Simulation summary

At the harmonic transition-state theory on RPBE//rev-vdW-DF2 level, PFO* → PO* + F* on Rh(100) shows a log10 of the forward rate coefficient in s⁻¹ at 200 °C of 3.6, a log10 of the forward rate coefficient in s⁻¹ at 300 °C of 5.3, a log10 of the forward rate coefficient in s⁻¹ at 400 °C of 6.5 and a log10 of the reverse rate coefficient in s⁻¹ per surface site at 300 °C, for unit coverages of the reacting species of 3.7.